Computed values

| crystal | space group | functional | depth of the n-type pinning level below the bottom of the conduction band [eV] |
|---|---|---|---|
| Mg3In2S6 | R3 | the study of doping limits (r2SCAN, against HSE06's band edges) | 0.28 |